First-principles data

DFT (PBE) predicts that β-GaAlO₃(1 0 0) (thickness t = 11.7 Å) (remark: doubtful: it includes the strain energy of another functional's geometry) has a surface energy of 0.77 J/m².